AgPdSn2 (P4/mmm), on the lattice of AgInSn2
functional: r²SCAN
calculated E_gap: 0.0 eV

silver zirconium fluoride Ag₃ZrF₇ (No. 8)
functional: LC-ωPBE
calculated E_gap: 9.7 eV

intermetallic ReSn₄ (No. 69), constrained to the MnSn₄ lattice
functional: HSE
calculated E_gap: 0.0 eV

AlPO₄ (No. 65), constrained to the AlAsO₄ lattice
functional: r²SCAN
calculated E_gap: 2.4 eV
lab value: unstrained AlPO4 (phase not stated): optical gap 8.1 eV